Calculated properties

Compound & Symmetry & Theory & Result \\
\hline
Ni₄P₃O₁₂ & No. 122 & r²SCAN+U & ωp 0.54 eV; root-mean-square Fermi velocity 0.52 ×10⁵ m/s; ρλ 97.3 ×10⁻¹⁶ Ω m²; lowest plasma frequency ωp 0.49 eV; Drude plasma energy (maximum over directions) 0.56 eV; product of resistivity and electron mean free path along the most favourable axis 92.1 ×10⁻¹⁶ Ω m² \\
Na₆OTe₂ & No. 164 & r2SCAN & valence-band separation Ev1 − Ev2 0.00 eV \\
ZnCs₂P₂Se₆ & No. 2 & r²SCAN+rVV10 & G 7.5 GPa; Young's modulus (Y) 19.9 GPa; Poisson's ratio ν 0.32; theoretical density 4.35 g/cm3; bulk modulus B 17.2 GPa; elastic anisotropy index Aᵁ 3.3 \\
Ir₄MgSc₅ & No. 123 & r2SCAN & hyperbolic bandwidth 0.00 eV; mean interband ε″ (800–2500 nm) 50 \\
AlRhVTi & No. 216 & r2SCAN & average Ti Bader charge 1.28 e; average V Bader charge 0.37 e; average Rh Bader charge -2.75 e; average Al Bader charge 1.10 e \\
C8H20AgBiI5N & P-1 & r2SCAN & r2SCAN band gap without spin-orbit coupling 2.97 eV \\
TaSr₃P₃O & No. 62 & r²SCAN+rVV10 & principal EFG component Vzz at the Ta site -14.1 ×10²¹ V/m²; EFG asymmetry parameter η at the Ta site 0.41; Ta NQCC (absolute value) 1083 MHz; Ta NQR frequency ν_NQR (highest line) 228 MHz; principal EFG component Vzz at the O site -0.43 ×10²¹ V/m²; EFG asymmetry parameter η at the O site 0.07 \\
Fe₂MgCsCl₈ & No. 2 & r²SCAN+U+rVV10 & mean atomic volume 27.5 Å³/atom \\
AlAu₂Nb₂ & No. 65 & r2SCAN & formation enthalpy -0.28 eV per atom \\
perovskite NdRhO3 & Pnma & r2SCAN & stiffness matrix element C44 47.7 GPa; stiffness matrix element C55 118 GPa; stiffness matrix element C66 80.9 GPa \\
RbAg3GeS4 & P21/m & r²SCAN+rVV10 shifted to the HSE06 gap & zero-frequency electronic refractive index 2.31; high-frequency dielectric constant 5.33; 589 nm refractive index 2.46; birefringence in the long-wavelength limit 0.114; birefringence at 589 nm 0.139; direct absorption edge (α = 1 μm⁻¹) 2.61 eV \\
NpAgTl₂Br₈ & No. 10 & r²SCAN+U & thallium 6s density of states at the Fermi energy per eV per thallium atom 0.43; thallium 6p density of states at the Fermi energy per eV per thallium atom 0.043; silver 4d density of states at the Fermi energy per eV per silver atom 0.84; neptunium 6d density of states at the Fermi energy per eV per neptunium atom 0.081; neptunium 5f density of states at the Fermi energy per eV per neptunium atom 0.19; bromine 4p density of states at the Fermi energy per eV per bromine atom 0.46 \\